Computed values

According to r2SCAN+rVV10, TiGeTe4 in Cmc21 has a minimum in-plane hole mass m_h* of 0.39 m_0 and a ratio of largest to smallest in-plane hole effective mass of 2.2.